a-InGaZnO4 cooled at a rate of 270 × 10¹² K/s, In atom (bonded to 5 O at 2.04 to 2.27 Å), defect-free, quenched sample 3 by LAK on r²SCAN geometries (remark: such values missed their lab check, which had only other elements; a learned potential made the glass; the sign means little, as η is near 1) → ¹¹⁵In nuclear quadrupole coupling constant (C_Q) 242 MHz